Simulation summary

formula; system; functional; remark; distance from Mo to its nearest atom [Å]
excess Mo atom in non-crystalline GeS2; q = +4, ensemble mean over amorphous models, lowest-energy site in each; r²SCAN; "this method missed its lab check; a learned potential made the glass; the guest binds to a flaw of the glass in some cells"; 2.12
excess Mo atom in non-crystalline TiSi2O6; q = +1, ensemble mean over amorphous models, lowest-energy site in each; r²SCAN; "this method missed its lab check; a learned potential made the glass"; 2.01